Task: estimate the DFT-PBEsol result for ScCuAlSn [Pmmm].
Answer: S-wave velocity of the polycrystalline material 3.095 km s⁻¹ and Debye temperature from elastic constants 394.4 K

Q: What does DFT-PBEsol give for tetragonal scandium indium gallium nitride (Sc$_{4}$In$_{2}$GaN$_{7}$) [I4mm, No. 107] (+1.6% uniaxial strain parallel to [001])?
A: The volume is 11.5 A^3/atom.

Q: What does DFT (r2SCAN) give for CaOs$_{4}$Sb$_{12}$ skutterudite (remark: doubtful: it includes the strain energy of another functional's geometry)?
A: The formation energy is -0.18 eV per atom.

Task: estimate the DFT (r2SCAN) result for hexagonal Li-Ba-Bi compound LiBaBi [P6$_{3}$/mmc, No. 194].
Answer: volume 33.5 A^3/atom

Task: estimate the HSEsol result for monoclinic strontium tantalum hydride (SrTaH$_{7}$) [P2$_{1}$/m, No. 11] (under an applied pressure of 12 GPa).
Answer: theoretical lowest direct band-gap energy E$_{dir}$ 1.909 eV

Task: estimate the DFT (r2SCAN) result for orthorhombic Zn$_{4}$S$_{2}$SeTe [Ama2, No. 40].
Answer: volume 22.5 A^3/atom

Task: estimate the PET-MAD-S 1.6+D3(BJ) (machine-learned potential) result for AgScF4 [P4/mmm] (remark: without LO-TO splitting).
Answer: highest Γ-point phonon frequency 473 cm-1

Task: estimate the DFT (LDA) result for Mg2ScHg [I4/mmm] (remark: doubtful: it includes the strain energy of another functional's geometry).
Answer: formation energy -0.29 eV per atom